Computed values

formula & symmetry & system & functional & remark & anharmonic fundamental wavenumber (along this mode alone) [cm-1] & anharmonic first-overtone wavenumber [cm-1] & anharmonic fundamental wavenumber (with D in place of H) [cm-1] & anharmonic H/D wavenumber ratio & anharmonic change of the wavenumber (from the harmonic one) [%] \\
\hline
θ-Al2O3 & C2/m & vacancy of Al next to interstitial H, charge -1, Cs symmetry, local vibrational mode: the only one, mainly a stretch of O-H & r2SCAN meta-GGA & - & 3451 & 6711 & 2549 & 1.354 & -5.0 \\
CuAu-I ordered In0.5Ga0.5As & No. 115 & hydrogen in an interstitial position next to zinc substituting for gallium (H_i–Zn_Ga), In and Ga in alternate (001) planes (the real alloy is mostly random), charge 0, Cs symmetry, local vibrational mode: the highest of 3, mainly a stretch of As-H & r2SCAN meta-GGA & the neighbours' giving way would lower it by roughly 1% & 2040 & 4038 & 1462 & 1.395 & -3.1 \\
rutile germanium dioxide & - & hydrogen in an interstitial position next to a vacant germanium site (H_i–Va_Ge), charge -3, Cs symmetry, local vibrational mode: the highest of 2, mainly a stretch of O-H & r2SCAN meta-GGA & - & 3152 & 6067 & 2341 & 1.346 & -6.5 \\